DFT results

Compound, Symmetry, Method, Result, experiment
Ca12Ni6Ga, Im-3, r²SCAN, Vzz at the Ca nucleus 1.99 ×10²¹ V/m²; calcium electric field gradient (EFG) asymmetry parameter 0.20; magnitude of the Ca quadrupole coupling constant 1.96 MHz; highest zero-field quadrupole resonance frequency of the Ca nuclei 0.418 MHz; Vzz at the Ni nucleus 1.87 ×10²¹ V/m²; nickel electric field gradient (EFG) asymmetry parameter 0.33, -
YPtAl3, I4mm, r²SCAN, Vzz at the Y nucleus 5.20 ×10²¹ V/m²; yttrium electric field gradient (EFG) asymmetry parameter 0.00, -
KSr3(CO3)4, R32, r²SCAN, ρλ along the worst axis 113 ×10⁻¹⁶ Ω m²; degree of spin polarization of the current -99 %, -
MgGeF6·6H2O, P2_1/c, r2SCAN+rVV10, VB1–VB2 splitting 0.00 eV, -
VCuZn6, P4/mmm, r²SCAN, Vzz at the V nucleus 1.24 ×10²¹ V/m²; vanadium electric field gradient (EFG) asymmetry parameter 0.97; magnitude of the V quadrupole coupling constant 1.56 MHz; highest zero-field quadrupole resonance frequency of the V nuclei 0.302 MHz; Vzz at the Cu nucleus 0.63 ×10²¹ V/m²; copper electric field gradient (EFG) asymmetry parameter 0.27, -
Zr3Ir2CuZnGa2, Amm2, r²SCAN, bare intraband plasma frequency ħω_p 3.15 eV; lowest principal unscreened plasma frequency 1.64 eV; energy of the lowest plasmon mode 15.72 eV; αs (opaque sample) 43 %; luminous transmittance T_lum for a 10 nm thin film 21 %; hyperbolic spectral bandwidth Δ(ħω) 0.15 eV, -
C6H13ClN2, Cmc21, r²SCAN, r²SCAN energy gap without spin-orbit interaction 5.22 eV, -
C4H5N, Pnma, r2SCAN+rVV10 shifted to the HSE06 gap, refractive index at 589 nm for light polarized along a 1.65; RI at 589 nm (along b) 1.85; refractive index at 589 nm for light polarized along c 1.76, -
Y2PdSn6, Cmmm, r²SCAN, absorption cross section per unit volume of a small sphere in water from 400 to 700 nm 15 μm²/μm³; absorption cross section per unit volume of a small sphere in water from 700 to 1350 nm 4.1 μm²/μm³, -
Tl2Sn2S5, C2/c, r2SCAN+rVV10, calculated volume deformation potential of the minimum direct band gap 1.79 eV; modulus of hydrostatic compression 33.7 GPa, -
Sr6P3O, Cmc2_1, r2SCAN+rVV10, phosphorus 3p occupation number per atom 4.9; occupied P 3p band center relative to the Fermi level -2.60 eV; oxygen 2p occupation number per atom 5.4; occupied O 2p band center relative to the Fermi level -4.34 eV, -
SrPt2GaSi, P4/nmm, r²SCAN, Vzz at the Sr nucleus 3.18 ×10²¹ V/m²; strontium electric field gradient (EFG) asymmetry parameter 0.00; magnitude of the Sr quadrupole coupling constant 23.5 MHz; highest zero-field quadrupole resonance frequency of the Sr nuclei 3.91 MHz; Vzz at the Ga nucleus -2.37 ×10²¹ V/m²; gallium electric field gradient (EFG) asymmetry parameter 0.00, -
CsTl, Fddd, HSE06, calculated energy gap 0.53 eV, -
NbMo2, Fmmm, r²SCAN, ε1 at 633 nm -3.5; imaginary permittivity ε″ at 633 nm 28, -
Sc6Zn5Ge, Cmmm, r²SCAN, mean imaginary part of the interband dielectric function from 800 to 2500 nm 16, -
AgPd(SO4)2, P-1, r2SCAN shifted to the HSE06 gap, n(589 nm) at 41° from the b axis 2.18; refractive index at 589 nm in a direction 9° from the a axis 2.32; n(589 nm) at 22° from c 2.43, -
Er3Ni6Al2, Im-3m, r²SCAN, modulus of rigidity (G) 60.7 GPa; Young modulus 155 GPa; Poisson ratio 0.27; density 8.85 g/cm3; modulus of hydrostatic compression 115 GPa; universal anisotropy index (5G_V/GR + KV/KR − 6) 0.39, -
IrPd2Al8, C2/m, r²SCAN, Drude plasma frequency 4.51 eV; rms electron group velocity at EF 7.41 ×10⁵ m/s; electrical resistivity times electron MFP 19.1 ×10⁻¹⁶ Ω m²; smallest intraband plasma frequency 3.78 eV; largest intraband plasma frequency 5.52 eV; figure of merit ρλ along the optimal transport axis 13.3 ×10⁻¹⁶ Ω m², -
Ti4Bi3, I-43d, r²SCAN, formation energy -0.18 eV atom⁻¹, -
Ti4Pd5Cu, P4/mmm, r²SCAN, V/N 15.2 Å^3/atom, -
Ag(NH3)CN, Pbcm, r2SCAN+rVV10, calculated energy gap 2.21 eV, -
YSc6Hf2, P-6m2, r²SCAN, total magnetic moment per atom 0.08 μB/atom, -
Y2HfP3, I4/mmm, r²SCAN, ε1 at 633 nm 6.7; imaginary permittivity ε″ at 633 nm 7.7, -
Ti6IrP2, P-62m, r²SCAN, V/N 15.4 Å^3/atom, -
Rb7GdFe6O2(PO4)8, P-1, r2SCAN+U shifted to the HSE06 gap, refractive index extrapolated to infinite wavelength 1.70; ε_inf 2.89; refractive index at 589 nm 1.73; Δn (long-wavelength limit) 0.039; optical anisotropy Δn (589 nm) 0.050; constringence 26, -
Cs3AsTe3, C2/m, r2SCAN+rVV10, tellurium 5s occupation number per atom 1.8; occupied Te 5s band center relative to the valence band maximum -9.91 eV; tellurium 5p occupation number per atom 4.8; occupied Te 5p band center relative to the valence band maximum -1.30 eV, -
La2SnSe5, Pbam, HSE06, calculated energy gap 0.00 eV, La2SnSe5 (phase not stated): optical gap = 1.65 eV
Ca2MgSn, Fm-3m, r²SCAN, calculated band gap in the presence of spin-orbit coupling 0.00 eV, -
ZnGeSe2, R3m, r2SCAN + SOC, SOC-corrected r2SCAN band gap 1.24 eV, -
C22H28CoN2O10, P-1, r2SCAN+rVV10, average QTAIM charge of N -1.30 e; average QTAIM charge of H 0.27 e; average QTAIM charge of Co 1.42 e; average QTAIM charge of C 0.28 e; average QTAIM charge of O -1.25 e, -
BaScTe3, Pnma, r2SCAN+rVV10, ρλ along the worst axis 72.9 ×10⁻¹⁶ Ω m², -
Cs2Pt(CN)4, Imma, HSE06, calculated smallest valence-to-conduction band separation at the same k-point 3.99 eV; calculated band gap in the presence of spin-orbit coupling 3.75 eV; calculated lowest direct energy gap with spin–orbit effects 3.75 eV, -